DFT results

| compound | space group | case | functional | remark | result |
|---|---|---|---|---|---|
| a-InGaZnO4 obtained at a quenching rate of 270 K ps⁻¹ | - | O atom (bonded to 1 In, 1 Ga and 2 Zn at 1.92 to 2.36 Å), pristine, quenched model 7 | r²SCAN with semicore states | such values missed their lab check; a learned potential made the glass | ¹⁷O QCC (C_Q) 3.57 MHz |
| Hf0.5Zr0.5O2:La (Pca2₁, 12.5% cation-site substitution, 3.12% of O sites vacant for charge balance) | - | cell and ions relaxed to zero stress, single Hf14Zr14La4O62 SQS cell, single-domain state, 1 along the long axis, 3 along P measured from the fluorite phase | HSE | not checked against measurements; the polar phase is strongly distorted | C44 74 GPa; C55 58 GPa; C66 77 GPa |
| monoclinic zirconium dioxide | P21/c, no. 14 | Hf substituting for Zr adjacent to a H interstitial, q = -1, point group C1 | r²SCAN | - | average distance between the defect H atom and 2 neighboring Zr atoms 2.008 Å; total spin magnetic moment 0 Bohr magnetons |
| gaseous IF6 | - | name: iodine hexafluoride | r²SCAN-D4//ωB97X-D3(BJ) | not checked against measurements | vertical ionization potential 11.00 eV; adiabatic ionisation energy 10.61 eV; E(neutral) − E(anion) with both at the neutral equilibrium geometry 3.86 eV; adiabatic electron affinity (AEA) 4.97 eV; vertical electron detachment energy of the anion 5.60 eV |
| clean (010)-oriented NiSi surface (Pnma convention, b shorter than a and c) | - | C atom (bonded to O and Mo; one of 4 alike) of intact adsorbed Mo(CO)6, adsorbed at an areal density of 0.89/nm² | r²SCAN on r²SCAN+rVV10 geometries | the thin slab distorts; the surface is metastable, as it has a lower form; at best metastable, as a reacted form is lower; a bond of the surface opens | ground-state QTAIM charge of C 0.90 e; final-state Bader charge of C, including the core-hole charge 0.26 e; ΔN_Bader of the adsorbate (core-hole state minus ground state, overestimates charge transfer) 0.90; difference between the highest and lowest initial-state C 1s shifts of like atoms 0.21 eV |
| aqueous-phase scission of the germanium–silicon bond in GeH2(OH)-SiH3 (a molecular model for SiGe) by the F⁻ ion | - | with 3 extra explicit water molecules and 1 M etchant, via an associative route | PBE0-D3(BJ)/SMD//B3LYP-D4 | this method missed its lab check; ωB97M-V's barriers for Ge and SiGe are far above those from measured etch rates | Gibbs free energy of activation ΔG‡ at 25 °C for the greatest climb from the reactants or any previously reached minimum 136.5 kJ/mol; log10(k_Eyring/s⁻¹) per bond at 25 °C with 1 mol/L etchant -11.1 |
| tetragonal (P42/nmc) Hf0.5Zr0.5O2 co-doped with La on 3.12% and Gd on 3.12% of the cation sites, with compensating vacancies on 1.56% of the O sites | - | stress-free, Hf15Zr15LaGdO63 SQS supercell, one configuration | r²SCAN | the same calculation in r2SCAN+rVV10 missed its lab check; the tetragonal cell is distorted, and is tetragonal only on average; the cell is held, and may deform if free; linear only in small fields | direction-averaged clamped-strain static permittivity 43.8; smallest eigenvalue of the static ε_r tensor at zero strain change 21.6; ε_2^S (static, ε_1^S ≤ ε_2^S ≤ ε_3^S, principal values) 44.4; greatest principal value of the static relative permittivity tensor at zero strain change 65.5 |
| hydrogen interstitial close to the amorphous HfO2/amorphous In2O3 interface | - | depth of 0.5 Å in amorphous HfO2 from interface 2, 1 O neighbor(s) in charge state +1, 2 In neighbor(s) in charge state -1, E_F = E_VBM of a-In2O3, referenced to molecular H2 | HISS | one site in one model; not checked against measurements | formation energy for a defect charge of 0 2.67 eV |
| a-HfO2 with an OH site density of 6.7 sites/nm² | - | reaction Hf(NMe2)4 → HfC8H24N4(H)* (in which the surface's O-H bond parts, with what it took from the surface in brackets; Hf(NMe2)4 = tetrakis(dimethylamido)hafnium) at a full inhibitor layer of ethanol (bound by EtOH + OH* → C2H5O* + H2O; 5.9 per nm²), less one molecule per cell,, 1.19 nm² supercell, gas pressure 10 Pa | transition-state theory on optB88-vdW//r²SCAN+rVV10 | not checked against measurements; a product has no bond to the surface, and might desorb; one patch of a glass that a learned potential made; the product can fall back, so it assumes a further step that takes 1 s; with estimated vibrations | log10(r_net / s⁻¹) per site at 150 °C, competing reactions neglected -17.2; log10(r_net / s⁻¹) per site at 250 °C, competing reactions neglected -17.9; log10(r_net / s⁻¹) per site at 350 °C, competing reactions neglected -18.4 |
| Zn-for-Sn substitution in a freestanding monolayer of SnO | - | - | r²SCAN+rVV10 | such values missed their lab check | (1+/0) charge transition level above the VBM -0.32 eV; (1+/0) charge transition level below the CBM 3.73 eV; ε(+1/0) vs. vacuum -6.17 eV; (0/1−) charge transition level above the VBM 2.88 eV; (0/1−) charge transition level below the CBM 0.53 eV; ε(0/-1) vs. vacuum -2.97 eV |
| clean (111) surface of rhodium | - | C atom (bonded to 3 H and C; C-C 1.50 Å) of intact adsorbed acetylacetone (enol), adsorbed at an areal density of 1.01/nm² | RPBE ΔSCF on r²SCAN+rVV10 geometries | its lab check passed, but had no case like this | C 1s binding energy (referenced to the Fermi level, calibrated to one measured line) 284.51 eV |
| a-Ga-Zn-O (cation ratio Ga:Zn = 2:1) | - | Zn atom (neighbours O at 1.93, 1.98, 2.04 and 2.09 Å; nearest metal Ga at 2.81 Å; 4.63 Å from the defect) at an O vacancy (charge +1; the missing O was bonded to 2 Ga and 1 Zn; nearest metals Ga at 1.9 Å, Zn at 2.3 Å, Ga at 2.4 Å, Ga at 2.9 Å and Ga at 3.3 Å) | HSE06 on r²SCAN geometries | a learned potential made the glass; this form is never the stable one in HSE06 | s-channel spin population in the atom's projector augmented-wave sphere 0.002 electrons; p contribution to the atom's net spin in its projector augmented-wave (PAW) sphere 0.000 electrons; d-orbital spin population in the atom's PAW sphere 0.002 electrons |
| bare W(110) surface relative to amorphous SiO2 with 4.1 OH nm⁻² | - | initial uptake of HfI4 after the inhibitor aniline (100 Pa; a layer with a one-molecule gap in each cell wherever it stays), under 10 Pa of precursor | transition-state theory on rev-vdW-DF2//r²SCAN+rVV10 (no better than guessing on published processes) | this method missed its lab check on sticking probabilities; first steps on ideal surfaces, not a film's selectivity; one patch of a glass that a learned potential made; the reference surface relaxed to a lower form; the slab has a lower form; this approach missed its lab check on selectivity; uptake on W(110) may be too high | log10 of the uptake selectivity for W(110) over SiO2 (ratio of rates) at 150 °C 0.0; log10 of the uptake selectivity for W(110) over SiO2 (ratio of rates) at 250 °C 0.0; log10 of the uptake selectivity for W(110) over SiO2 (ratio of rates) at 350 °C 0.2 |
| a-Ga-Zn-O (cation ratio Ga:Zn = 5:1) | - | O atom (bonded to 3 Ga; to 4 Ga without the defect; 3.02 Å from the defect) at an O vacancy (charge +2; the missing O was bonded to 3 Ga; nearest metals Ga at 2.3 Å, Ga at 2.3 Å, Ga at 2.6 Å, Ga at 2.8 Å and Ga at 3.5 Å) | r²SCAN | such values missed their lab check; a learned potential made the glass | ¹⁷O QCC (C_Q) 3.35 MHz; asymmetry parameter η of the electric field gradient tensor 0.58 |
| P-4m2 Si3Ge with 2.5×10²⁰ Al atoms/cm³ occupying 0.694% of the Si positions | - | ordered alloy, periodic array of neutral dopants, site beside 2 Si and 2 Ge, at the undoped r2SCAN lattice, site symmetry mm2, no spin-orbit coupling | LAK on r²SCAN geometries | the same calculation in HSE06 missed its lab check; another form is close in energy, and other methods may prefer it | theoretical change in E_g on adding as many holes to the undoped host in jellium 0.005 eV; optical mass m_opt with the acceptors replaced by host atoms and jellium at the same hole count 0.331 m_0; unscreened ħω_p (undoped host, same hole concentration in jellium) 1.02 eV |
| hydroxylated hexagonal La2O3(0001), with 10.0 OH per nm² | - | etch step *La + *OH + HBr(g) → *La-Br + H2O(g) (HBr turning OH into H2O), A = 1.20 nm² per surface cell | rev-vdW-DF2//r²SCAN+rVV10 | not checked against measurements; the surface has many forms, and lower ones may exist; the surface is metastable, as it has a lower form | overall reaction energy, separated reactants to separated products -1.18 eV; minimum ΔE_rxn over the sites sampled (separated reactants → separated products) -1.34 eV; reaction energy before product desorption, relative to the separated reactants -1.49 eV |
| sinoite (disilicon dinitride oxide) | - | N on the O site adjacent to a vacancy on the O sublattice, defect charge +1, Cs point symmetry | RPBE at r²SCAN's lattice | the structure may be metastable in r2SCAN | average distance between the defect N atom and 2 neighboring Si atoms 1.625 Å |
| B-Ta2O5 | C2/c | Sr on Ta's site | DD-RSH-CAM | - | (3+/1+) charge transition level above the VBM 1.43 eV; (3+/1+) charge transition level below the CBM 4.23 eV; (1+/1−) charge transition level above the VBM 2.11 eV; (1+/1−) charge transition level below the CBM 3.54 eV; (1−/3−) charge transition level above the VBM 2.56 eV; (1−/3−) charge transition level below the CBM 3.10 eV |
| H_i near the SiO2/4H-SiC interface on the polar c-plane faces | - | 4.1 Å into the amorphous SiO2 from interface 2, the C face, (000-1), of 4H-SiC against SiO2, bonded to 1 O at charge +1, bonded to 1 Si at charge -1 | HSE | one site in one model | net magnetic moment (spin only) in charge state 0 1 Bohr magnetons; q_IAO(H), charge state 0 0.01 e; maximum Hirshfeld spin moment on a single atom (H), charge state 0 0.82 Bohr magnetons |
| Zn/Si co-substituted wurtzite AlN with cation-site fractions of 8.33% Zn and 8.33% Si | - | (0001) thin film under 0% biaxial strain, one quasirandom Al40Zn4Si4N48 supercell | r²SCAN+rVV10 | - | effective coordination of N atoms 3.9; d_mean(N), bond length 1.878 Å |
| O vacancy in the vicinity of the a-InGa3Zn2O8/a-Al2O3 interface | - | at a depth of 5.2 Å in amorphous Al2O3 from interface 1, 4-fold coordinated by Al | TASK | one site in one model; one charge is only metastable; a lower structure may be missing; the same calculation in HSE06 missed its lab check | ε(+2/+1) − E_VBM, a-InGa3Zn2O8 2.95 eV; ε(+2/0) − E_VBM, a-InGa3Zn2O8 3.05 eV |
| alpha-cristobalite SiO2 (101) surface carrying 4.9 × 10¹⁴ single silanols/cm² | - | band of the O-H stretch of hydrogen-bonded OH bonded to Si (the 3rd highest in wavenumber of 3 such; one mode per cell) at the reacting site after the step O-H* + Si(nPr)(OMe)3 → O-Si(nPr)(OMe)2* + MeOH, A_cell = 1.6 nm² | GGA-PBEsol | such values missed their lab check in r2SCAN+rVV10; the product may have lower forms | harmonic wavenumber 3063 cm⁻¹ |
| Langmuir-Hinshelwood step hfac* + N2H4* → Hhfac* + NH2NH* on Ir(211) | - | Hhfac: hexafluoroacetylacetone (enol), hfac: hexafluoroacetylacetonate | RPBE//rev-vdW-DF2 | - | activation energy E_a (reference: reactants adsorbed separately) 0.66 eV |
| ferroelectric lithium niobate | R3c, no. 161 | Ru interstitial | DD-RSH-CAM | a lower state may be missing; less sure for a partly filled d or f shell; the guest may have taken a host atom's site; this method missed its lab check | (5+/4+) charge transition level above the VBM 2.47 eV; (5+/4+) charge transition level below the CBM 3.82 eV; (4+/3+) charge transition level above the VBM 3.31 eV; (4+/3+) charge transition level below the CBM 2.98 eV; (3+/2+) charge transition level above the VBM 3.77 eV; (3+/2+) charge transition level below the CBM 2.52 eV |